DFT results

- Ce2GeBr2 in P-3m1: HSE12 net magnetic moment 0.4 μB/atom
- FeIr5 in Cm: GGA-PBEsol net magnetic moment 0.4 μB/atom
- lithium iron carbide LiFe3C in Pm-3m, No. 221: GGA-PBEsol net magnetic moment 1.0 μB/atom
- strontium copper chromium arsenide SrCuCrAs2 in I-4m2, No. 119, (100) surface, 8.0 Å film: GGA-PBEsol net magnetic moment 0.6 μB/atom
- vanadium silver oxide V2AgO6 in P-1, No. 2, (100) surface, 10.4 Å film: TASK (remark: doubtful) net magnetic moment 0.1 μB/atom
- Fe4ZnGa in C2/m, (100) surface, 14.0 Å film: WC net magnetic moment 1.6 μB/atom
- full-Heusler InCu2Mn: SCAN+rVV10 net magnetic moment 1.0 μB/atom; vs experiment: saturation moment per atom 1 μB
- Pt3Ni5 intermetallic in Cmmm, No. 65: GGA-PBEsol net magnetic moment 0.5 μB/atom
- Sc3Ir2Co intermetallic in Cmmm, No. 65: r²SCAN+rVV10 net magnetic moment 0.1 μB/atom
- Fe4NiInGa intermetallic in Cm, No. 8: r²SCAN net magnetic moment 1.5 μB/atom
- MnFe5Pt2Ni8 intermetallic in P1, No. 1: r²SCAN net magnetic moment 1.6 μB/atom
- Co2Zn2Ga intermetallic in P4/mbm, No. 127, (100) surface, 5.9 Å film: GGA-PBEsol net magnetic moment 0.3 μB/atom
- barium calcium iron nitride BaCaFeN2 in C2/m, No. 12, (010) surface, 9.9 Å film: HSE (remark: not the ground state) net magnetic moment 0.6 μB/atom
- V5MoFe4 intermetallic in P4/mmm, No. 123: vdW-DF2 net magnetic moment 0.3 μB/atom
- Ti3PdPt2In3 intermetallic in P-6, No. 174: r²SCAN net magnetic moment 0.2 μB/atom
- europium carbide EuC2 in I4/mmm, No. 139, (100) surface, 3.8 Å film: SCAN+rVV10 net magnetic moment 2.3 μB/atom